[r2SCAN meta-GGA] GaAl2Bi3 (Imm2), (0 1 0) surface plane, 6.7 Å film: surface energy = 0.51 J/m2
[B3LYP] GaAl2PAs2 (P3m1), neutral P_i center, 24-atom cell: calculated gap between filled and empty levels = 0.000 eV
[DFT (PBE)] TaVO5 (Pmc21): formation energy = -2.50 eV/atom
[HSE06 hybrid DFT] SrPbTi2O6 (I4mm): calculated widest gap near the Fermi level = 3.304 eV, calculated gap between filled and empty levels = 3.304 eV; vs experiment: Pb0.5Sr0.5TiO3 (alloy): optical gap 3.55 eV (film)